Compound & Symmetry & System & Method & Remark & Principal ⁹¹Zr hyperfine value (smallest in size) [MHz] & Principal ⁹¹Zr hyperfine value (middle in size) [MHz] & Principal ⁹¹Zr hyperfine value (largest in size) [MHz] \\
\hline
monoclinic ZrO$_2$ & P2$_1$/c, No. 14 & pair made of the hydrogen interstitial and the fluorine interstitial, charge +1, spin 1/2, about C1 symmetry, nucleus: Zr with 7 O at 2.06 to 2.27 Å, 3.06 Å from the atom with the most spin & HSE & the isotropic part is numerically unsure by about 3 MHz; the isotropic part lacks core polarization & 3.80 & 4.06 & 4.28 \\